Calculations on zirconium tantalum silicide (ZrTa3Si4) [Pmm2] with DFT (PBEsol) yield a lattice constant a of 3.389 Å, a lattice constant b of 7.898 Å, a lattice constant c of 4.822 Å, a density of 9.602 g/cm³ and a mean distance to the nearest neighbour of 2.643 Å.